Calculated properties

With RPBE//rev-vdW-DF2, we obtain for the surface reaction cyclo[CH₂CH₂CH₂CHCHCH](ads) → chd(ads) + H(ads) on Rh(111) (chd: 1,3-cyclohexadiene) a transition-state energy relative to the adsorbed reactant of 0.65 eV.